DFT results

Task: estimate the transition-state theory on HSE06-D3(BJ)//r2SCAN+rVV10 result for the reaction HfCl4 → HfCl3* + Cl* at a full inhibitor layer of 3-hexyne (bound by hexyne + H* → C6H11*; 2.8 per nm²) on native cobalt oxide, modelled as wurtzite CoO(0001) with 5.7 bridging OH/nm² (cell footprint 1.40 nm², gas pressure set to 10 Pa) (remark: not checked against measurements; from a constrained structure, not a true saddle; the top may be a constrained point on the way into the layer; the top of the way in, as none of the reaction's own was located; with estimated vibrations).
Answer: log10(k/s⁻¹) from the adsorbed state at 250 °C 5.5